{"compound": "monoclinic magnesium vanadium oxide Mg3VO4", "space_group": "P2/c, no. 13", "method": "r2SCAN+U, under hydrostatic pressure", "bulk modulus under hydrostatic pressure [GPa]": 171}
{"compound": "Fe5Pt2", "space_group": "R-3m", "method": "r2SCAN, under hydrostatic pressure", "bulk modulus under hydrostatic pressure [GPa]": 195}